Simulation summary

Task: estimate the HSE06 result for N6Sn2Sr5 (space group C2/c, #15).
Answer: net magnetization 0.0 μB per atom

Task: estimate the r2SCAN result for post-spinel CdO4Rh2(001).
Answer: VBM depth below vacuum 5.0 eV